r2SCAN+rVV10 predicts that orthorhombic Sr$_{2}$MgCu$_{2}$ (Immm, no. 71) has a volume of 26 Å³/atom.
r2SCAN gives rhombohedral CsBiF$_{6}$ (R$\bar{3}$, no. 148) a magnetic moment of 0.0 μB/atom.